{"formula": "GaPdU", "sg": "P6̄2m, hexagonal", "xc": "DFT-r2SCAN", "N(E) within ~0.2 eV of E_F [states/eV per atom]": 1.157, "spin polarisation near the Fermi level [%]": 53.97, "maximum local spin moment [μ_B]": 2.351}
{"formula": "La₄O₃", "sg": "I4/mmm, tetragonal", "xc": "DFT-PBEsol", "N(E) within ~0.2 eV of E_F [states/eV per atom]": 0.680}
{"formula": "Sn₃S₂Te₄", "sg": "P3m1, trigonal", "xc": "rev-vdW-DF2", "N(E) within ~0.2 eV of E_F [states/eV per atom]": 0.478}
{"formula": "Ru₂MoNb₃", "sg": "P4/mmm, tetragonal", "case": "+2% biaxial strain in the (001) plane", "xc": "DFT (LDA)", "remark": "doubtful", "N(E) within ~0.2 eV of E_F [states/eV per atom]": 0.850}
{"formula": "Ga₂IrHf₅", "sg": "I4/mmm, tetragonal", "xc": "MS-B86bl", "N(E) within ~0.2 eV of E_F [states/eV per atom]": 0.735}
{"formula": "MoTi₄HfSi₄", "sg": "P4/m, tetragonal", "xc": "DFT (LDA)", "N(E) within ~0.2 eV of E_F [states/eV per atom]": 0.482}
{"formula": "NiPtCo₄Fe₄", "sg": "Amm2, orthorhombic", "xc": "WC", "N(E) within ~0.2 eV of E_F [states/eV per atom]": 1.128, "spin polarisation near the Fermi level [%]": -31.09, "maximum local spin moment [μ_B]": 2.639}
{"formula": "Ti₅C₂N₃", "sg": "Immm, orthorhombic", "case": "-1.5% biaxial strain in the (001) plane", "xc": "DFT-r2SCAN", "N(E) within ~0.2 eV of E_F [states/eV per atom]": 0.343, "E(ε) − E(0) [meV per atom]": 8.935, "average of the two in-plane principal stresses (tension taken as positive) [GPa]": -9.958}
{"formula": "RuGeO4", "sg": "Cmmm", "case": "on the lattice of RuWO4", "xc": "DFT-r2SCAN", "N(E) within ~0.2 eV of E_F [states/eV per atom]": 0.592}
{"formula": "AlWMo₂", "sg": "P4/mmm, tetragonal", "xc": "optPBE-vdW", "N(E) within ~0.2 eV of E_F [states/eV per atom]": 0.954, "average Fermi velocity [10⁵ m/s]": 3.229, "G_H [GPa]": 75.00, "VRH Young's modulus [GPa]": 201.8, "C11 [GPa]": 284.8, "C12 [GPa]": 176.8}
{"formula": "MoPd5", "sg": "P-62m", "xc": "DFT-PBEsol", "N(E) within ~0.2 eV of E_F [states/eV per atom]": 0.983, "G_H [GPa]": 65.36, "VRH Young's modulus [GPa]": 179.1, "C11 [GPa]": 341.2, "C12 [GPa]": 184.6, "C13 [GPa]": 155.2}
{"formula": "AuCoFeV", "sg": "Pmmm, orthorhombic", "xc": "DFT-r2SCAN", "remark": "doubtful", "N(E) within ~0.2 eV of E_F [states/eV per atom]": 0.586, "average Fermi velocity [10⁵ m/s]": 3.721, "spin polarisation near the Fermi level [%]": -14.19, "G_H [GPa]": 76.82, "VRH Young's modulus [GPa]": 192.4, "maximum local spin moment [μ_B]": 2.868}
{"formula": "CoIrSi", "sg": "P63/mmc", "xc": "DFT-PBEsol", "N(E) within ~0.2 eV of E_F [states/eV per atom]": 0.666}
{"formula": "InCr₄Mo", "sg": "F4̄3m, cubic", "xc": "DFT-HSE06", "N(E) within ~0.2 eV of E_F [states/eV per atom]": 0.419, "G_H [GPa]": 103.6, "VRH Young's modulus [GPa]": 272.0, "C11 [GPa]": 353.5, "C12 [GPa]": 187.4, "C44 [GPa]": 120.0}
{"formula": "Ta₄B₃P", "sg": "R3̄m, rhombohedral", "xc": "DFT-PBEsol", "N(E) within ~0.2 eV of E_F [states/eV per atom]": 0.241}
{"formula": "Zn5Se4Te", "sg": "Immm", "xc": "DFT-PBEsol", "remark": "doubtful", "N(E) within ~0.2 eV of E_F [states/eV per atom]": 0.221}
{"formula": "Pt₅ScSb", "sg": "P4/mmm, tetragonal", "xc": "revTPSS", "N(E) within ~0.2 eV of E_F [states/eV per atom]": 0.165}
{"formula": "Al₂NiCo", "sg": "Fm3̄m, cubic", "case": "on the lattice of NiAgAl2", "xc": "GAM", "N(E) within ~0.2 eV of E_F [states/eV per atom]": 0.441, "average Fermi velocity [10⁵ m/s]": 5.083, "spin polarisation near the Fermi level [%]": -17.85, "maximum local spin moment [μ_B]": 1.215}
{"formula": "PdCo₂Si₂", "sg": "P4/mbm, tetragonal", "case": "-2.4% biaxial strain in the (100) plane", "xc": "DFT-PBEsol", "N(E) within ~0.2 eV of E_F [states/eV per atom]": 0.511, "E(ε) − E(0) [meV per atom]": 17.30, "average of the two in-plane principal stresses (tension taken as positive) [GPa]": -10.46}
{"formula": "AlB2", "sg": "P6/mmm", "case": "-1% uniaxial strain along [1-100]", "xc": "GW (G0W0 from PBEsol)", "N(E) within ~0.2 eV of E_F [states/eV per atom]": 0.118}
{"formula": "AlNi₄Sc₂Si₃", "sg": "P4̄m2, tetragonal", "case": "on the lattice of Y2Ni4AlSi3", "xc": "DFT-r2SCAN", "N(E) within ~0.2 eV of E_F [states/eV per atom]": 0.539}
{"formula": "Al₄GaCo₅", "sg": "P4/mmm, tetragonal", "xc": "DFT-PBEsol", "N(E) within ~0.2 eV of E_F [states/eV per atom]": 0.502, "G_H [GPa]": 114.8, "VRH Young's modulus [GPa]": 288.0, "C11 [GPa]": 299.5, "C12 [GPa]": 144.5, "C13 [GPa]": 142.4}
{"formula": "Au2In4Sn", "sg": "I4mm", "xc": "OFR2", "N(E) within ~0.2 eV of E_F [states/eV per atom]": 0.439}
{"formula": "Ag₃AuSr₄", "sg": "Pmm2, orthorhombic", "case": "on the lattice of Sr4AuZn3", "xc": "DFT-r2SCAN", "N(E) within ~0.2 eV of E_F [states/eV per atom]": 0.587, "G_H [GPa]": 15.68, "VRH Young's modulus [GPa]": 40.90, "ν (Hill average)": 0.304, "longitudinal acoustic velocity (polycrystalline average) [km s⁻¹]": 3.084, "v_t (polycrystal) [km s⁻¹]": 1.635}
{"formula": "Ti₄TaNb₃", "sg": "P4/mmm, tetragonal", "xc": "LDA (VWN)", "N(E) within ~0.2 eV of E_F [states/eV per atom]": 1.964}
{"formula": "FeV₃Nb₂", "sg": "R3̄m, rhombohedral", "case": "+1.6% biaxial strain in the (0001) plane", "xc": "DFT (LDA)", "N(E) within ~0.2 eV of E_F [states/eV per atom]": 0.937}
{"formula": "Fe₆CN₂", "sg": "P3̄1m, trigonal", "case": "at 5 GPa", "xc": "rSCAN", "N(E) within ~0.2 eV of E_F [states/eV per atom]": 0.937, "spin polarisation near the Fermi level [%]": -25.91, "maximum local spin moment [μ_B]": 2.015}
{"formula": "BiIn₃Ni₂", "sg": "Fmm2, orthorhombic", "xc": "DFT-r2SCAN", "N(E) within ~0.2 eV of E_F [states/eV per atom]": 0.482}
{"formula": "NiPt₂Si₃", "sg": "R3m, rhombohedral", "xc": "DFT-HSE06", "N(E) within ~0.2 eV of E_F [states/eV per atom]": 0.288}
{"formula": "Sn₂VSe₆", "sg": "C2/m, monoclinic", "case": "+3% uniaxial strain along [010]", "xc": "r2SCAN+D3(BJ)", "N(E) within ~0.2 eV of E_F [states/eV per atom]": 0.314, "spin polarisation near the Fermi level [%]": 69.66, "maximum local spin moment [μ_B]": 1.480, "E(ε) − E(0) [meV per atom]": 5.414, "uniaxial stress (tension positive) [GPa]": 2.385}
{"formula": "Sb₂B₂P₃As", "sg": "P3m1, trigonal", "case": "on the lattice of Al2B2P3As", "xc": "DFT (LDA)", "N(E) within ~0.2 eV of E_F [states/eV per atom]": 0.315}
{"formula": "GePb₃", "sg": "Pmmn, orthorhombic", "xc": "DFT-PBEsol", "N(E) within ~0.2 eV of E_F [states/eV per atom]": 0.241}